DFT results

At the r2SCAN+rVV10 on r2SCAN geometries level, cleavage through a sheet of Ti on Ru sites in the (0001) plane of Ru in P63/mmc (3.95 Ti per nm² or 1 per 4 primitive cells of the plane, neutral cell, cut between atomic planes 2.13 Å apart) (remark: the same calculation in r2SCAN missed its lab check) shows a change in relaxed work of separation per Ti atom (bulk-to-surface segregation energy, negative if embrittling) of -0.26 eV and a relative shift of the relaxed separation work from the pure-crystal value of -2.5 %. According to r2SCAN meta-GGA, cleavage fracture on a (111) plane decorated with Ti_Si substitutional defects in elemental silicon (Si) in Fd-3m (1.95 Ti atoms/nm² (1 per 4 primitive surface cells), charge-neutral supercell, cleaved between atomic layers 2.36 Å apart) (remark: not checked against measurements; may depend on the slab's thickness; less certain, as the guest may lift the face's reconstruction) has a change in relaxed work of separation per Ti atom (bulk-to-surface segregation energy, negative if embrittling) of -1.70 eV, a relative shift of the relaxed separation work from the pure-crystal value of -17.5 % and a relaxed work of separation W_sep (both surfaces combined) of 2.50 J/m2. According to r2SCAN meta-GGA, cleavage fracture on a (111) plane decorated with Ti_Cu substitutional defects in copper (Cu) in Fm-3m (4.52 Ti atoms/nm² (1 per 4 primitive surface cells), charge-neutral supercell, cleaved between atomic layers 2.06 Å apart) (remark: this method missed its lab check) has a change in relaxed work of separation per Ti atom (bulk-to-surface segregation energy, negative if embrittling) of -0.13 eV and a relative shift of the relaxed separation work from the pure-crystal value of -2.9 %.